Compound, Case, Method, Remark, Change in adsorption energy from the clean surface (positive if weaker) [eV]
SiH2Cl2 adsorbed on Si-terminated Mo3Si(110) precovered with 7.4 Br per nm², 1.35 nm² cell, RPBE//rev-vdW-DF2, the same calculation in rev-vdW-DF2 missed its lab check on clean surfaces; an adsorbed state may be short-lived; it binds differently on the clean surface, 1.04